Calculated properties

r2SCAN predicts that Ba₃InPd₃ in #63 has a n(In 5p) per atom summed over filled states of 2.5 and a mean energy of the filled indium 5p states measured from the Fermi level of -1.96 eV.
r2SCAN predicts that Ge₂NiRh in #31 has a n(Ni 3d) per atom summed over filled states of 8.9, a mean energy of the filled nickel 3d states measured from the Fermi level of -2.24 eV, a n(Rh 4d) per atom summed over filled states of 8.4, a mean energy of the filled rhodium 4d states measured from the Fermi level of -3.19 eV, a n(Ge 4s) per atom summed over filled states of 1.4 and a mean energy of the filled germanium 4s states measured from the Fermi level of -9.12 eV.
r2SCAN predicts that Ga₄Ge₂Yb in #108 has a n(Ga 4p) per atom summed over filled states of 2.0, a mean energy of the filled gallium 4p states measured from the Fermi level of -3.90 eV, a n(Ge 4s) per atom summed over filled states of 1.3, a mean energy of the filled germanium 4s states measured from the Fermi level of -8.51 eV, a n(Ge 4p) per atom summed over filled states of 2.5 and a mean energy of the filled germanium 4p states measured from the Fermi level of -3.57 eV.
r2SCAN predicts that AsMnV in #62 has a n(As 4p) per atom summed over filled states of 4.1 and a mean energy of the filled arsenic 4p states measured from the Fermi level of -4.79 eV.
r2SCAN predicts that Au₂La₃Mg₃Pd in #189 has a n(La 5d) per atom summed over filled states of 2.5, a mean energy of the filled lanthanum 5d states measured from the Fermi level of -1.97 eV, a n(La 4f) per atom summed over filled states of 0.2, a mean energy of the filled lanthanum 4f states measured from the Fermi level of -1.67 eV, a n(Pd 4d) per atom summed over filled states of 9.5 and a mean energy of the filled palladium 4d states measured from the Fermi level of -3.18 eV.
r2SCAN gives SrCo2AsP in I4mm a n(P 3p) per atom summed over filled states of 4.0 and a mean energy of the filled phosphorus 3p states measured from the Fermi level of -4.41 eV.
r2SCAN gives 3C-IrO₃Sr a n(Ir 5d) per atom summed over filled states of 6.7, a mean energy of the filled iridium 5d states measured from the Fermi level of -3.68 eV, a n(O 2p) per atom summed over filled states of 5.0 and a mean energy of the filled oxygen 2p states measured from the Fermi level of -4.22 eV.
r2SCAN+U predicts that Bi₂FeO₆ in #136 has a n(Bi 6s) per atom summed over filled states of 1.2, a mean energy of the filled bismuth 6s states measured from the Fermi level of -9.94 eV, a n(Bi 6p) per atom summed over filled states of 1.1, a mean energy of the filled bismuth 6p states measured from the Fermi level of -5.40 eV, a n(Fe 3d) per atom summed over filled states of 5.6 and a mean energy of the filled iron 3d states measured from the Fermi level of -6.76 eV.
r2SCAN predicts that Au₄TiZn in #12 has a n(Ti 3d) per atom summed over filled states of 2.9, a mean energy of the filled titanium 3d states measured from the Fermi level of -2.25 eV, a n(Au 5d) per atom summed over filled states of 9.7, a mean energy of the filled gold 5d states measured from the Fermi level of -4.91 eV, a n(Zn 3d) per atom summed over filled states of 10 and a mean energy of the filled zinc 3d states measured from the Fermi level of -7.57 eV.
r2SCAN predicts that LaS₄SrY₂ in #10 has a n(La 5d) per atom summed over filled states of 2.3, a n(La 4f) per atom summed over filled states of 0.2, a mean energy of the filled lanthanum 4f states measured from the Fermi level of -2.54 eV, a n(Y 4d) per atom summed over filled states of 2.1, a n(S 3p) per atom summed over filled states of 4.8 and a mean energy of the filled sulfur 3p states measured from the Fermi level of -5.05 eV.
r2SCAN predicts that Ag₂BiSn₂ in #127 has a n(Ag 4d) per atom summed over filled states of 9.8, a mean energy of the filled silver 4d states measured from the Fermi level of -5.22 eV, a n(Sn 5s) per atom summed over filled states of 1.8, a mean energy of the filled tin 5s states measured from the Fermi level of -6.81 eV, a n(Sn 5p) per atom summed over filled states of 2.6 and a mean energy of the filled tin 5p states measured from the Fermi level of -3.22 eV.
r2SCAN predicts that La₆Pt₃Te in #11 has a n(La 5d) per atom summed over filled states of 2.1, a mean energy of the filled lanthanum 5d states measured from the Fermi level of -2.19 eV, a n(La 4f) per atom summed over filled states of 0.2, a mean energy of the filled lanthanum 4f states measured from the Fermi level of -2.49 eV, a n(Pt 5d) per atom summed over filled states of 8.8 and a mean energy of the filled platinum 5d states measured from the Fermi level of -3.85 eV.
r2SCAN gives orthorhombic perovskite EuNbO₃ a n(Eu 5d) per atom summed over filled states of 0.8, a mean energy of the filled europium 5d states measured from the Fermi level of -6.43 eV, a n(Eu 4f) per atom summed over filled states of 6.9, a mean energy of the filled europium 4f states measured from the Fermi level of -0.64 eV, a n(Nb 4d) per atom summed over filled states of 2.9 and a mean energy of the filled niobium 4d states measured from the Fermi level of -5.45 eV.
r2SCAN gives Ba2Pt3Sn5 in Ibam a n(Sn 5p) per atom summed over filled states of 2.9 and a mean energy of the filled tin 5p states measured from the Fermi level of -3.04 eV.
r2SCAN+rVV10 gives InPSe₅Ti in #12 a n(Se 4p) per atom summed over filled states of 4.4 and a selenium 4p band centre (filled states only, valence band top at zero) of -2.97 eV.
r2SCAN gives Fe₆Ge₆Nb in #191 a n(Nb 4d) per atom summed over filled states of 4.5, a mean energy of the filled niobium 4d states measured from the Fermi level of -2.64 eV, a n(Fe 3d) per atom summed over filled states of 6.8, a mean energy of the filled iron 3d states measured from the Fermi level of -3.19 eV, a n(Ge 4s) per atom summed over filled states of 1.4 and a mean energy of the filled germanium 4s states measured from the Fermi level of -9.64 eV.